First-principles data

r2SCAN+rVV10 gives CaPdF6 (R-3) a crystallographic density Dx of 3.98 g/cm^3, a ΔE vs. competing phases of -75 meV/atom and an energy of cohesion of 4.05 eV/atom. Experiment gives it a density of 3.81 g/cm³ (LiSbF6 type, X-ray).
r2SCAN+U predicts that ReVCa2O6 (P21/c) has a crystallographic density Dx of 6.04 g/cm^3 and a ΔE vs. competing phases of 0 meV/atom.
r2SCAN+rVV10 predicts that LuNaFr2Cl6 (Fm-3m) has a crystallographic density Dx of 4.75 g/cm^3 and a ΔE vs. competing phases of -35 meV/atom.
r2SCAN meta-GGA gives Li6MgCo2O7 (P-31m) (no spin) a crystallographic density Dx of 3.32 g/cm^3 and an energy of cohesion of 4.45 eV/atom.